formula; symmetry; system; theory; remark; result
MnRuNiGa intermetallic; F-43m, no. 216; (110) surface plane, t_film = 4.1 Å; PBEsol; -; work function φ 4.7 eV
Ti4Nb3Pd intermetallic; Pmmm, no. 47; neutral niobium vacancy (V_Nb) (14-fold site), supercell size: 32 atoms, reference: pure elements; HSE06; doubtful: it includes the strain energy of another functional's geometry; formation energy 2.0 eV
LaPd4Ga intermetallic; Cmmm, no. 65; gallium-site zinc (Zn_Ga), substitution level 1/6; r2SCAN; -; electronic density of states near the Fermi level (within about 0.4 eV) 0.324 states/eV per atom
α-VSr2O4; I4/mmm, no. 139; vanadium-site ruthenium (Ru_V), substitution level 1/5; PBEsol+DMFT; -; "largest paramagnetic-state d-shell local moment at long times 0.496 μB; highest instantaneous on-site magnetic moment of the d electrons 1.507 μB"
Y3Pd2In3 intermetallic; P31m, no. 157; neutral yttrium antisite on the indium site (Y_In), 24-site supercell; AM05; -; electronic density of states near the Fermi level (within about 0.4 eV) 0.616 states/eV per atom
ZnSnO3; R3m; sheet, 1 layer; r2SCAN+D3(BJ); -; cleavage energy 0.6 J m-2
HfRhAl intermetallic; Pnma, no. 62; aluminum-site tin (Sn_Al), substitution level 1/8; optPBE-vdW; -; electronic density of states near the Fermi level (within about 0.4 eV) 0.521 states/eV per atom
Sc3O; R-3c; (10-10) surface, 6.4 Å film; HSE06; -; calculated E_gap 0.0 eV
RbCoBiCl6; P312; -; r2SCAN+rVV10; -; maximum spin magnetic moment on a single atom 2.665 μB
Ba2TiSnO6; Amm2; Sr substituting for Ba, 1 in 6; r2SCAN; -; energy of substitution 0.0 eV
SiC (silicon carbide); P3m1, no. 156; silicon-site beryllium (Be_Si) (site 1 of 5), 20% Be doping; r2SCAN; -; "unit-cell parameter a 3.043 Å; lattice constant c 12.77 Å; avg. dopant–NN distance (4 neighbors) 1.931 Å; relative change in mean atomic volume -0.818 %"
Sn2Zn2Cu4TeS5Se2; P1, no. 1; distant pair; PBEsol; -; energy of the pair relative to the two isolated defects -0.114 eV
PbCdSnTe3; Imm2; (100) surface, 4.4 Å film; HSEsol+SOC; doubtful: it includes the strain energy of another functional's geometry; specific surface energy 0.2 J m-2
Cd5Zn2S6Se; R3m; neutral Cd vacancy (site 2 of 5), 42-atom cell; r2SCAN; doubtful: the moment doesn't fit the electron count, so bands are partly filled on this k-mesh; "net μ_spin per cell 1.253 μB; maximum spin magnetic moment on a single atom 0.242 μB"
hafnium molybdenum nitride HfMoN2; P-6m2, no. 187; neutral nitrogen antisite on the molybdenum site (N_Mo), supercell size: 32 atoms, reference: pure elements; PBEsol; -; formation energy 1.1 eV
Au4Al intermetallic; Cmmm, no. 65; (010) surface plane, t_film = 14.6 Å; HSE06; -; electronic density of states near the Fermi level (within about 0.2 eV) 0.308 states/eV per atom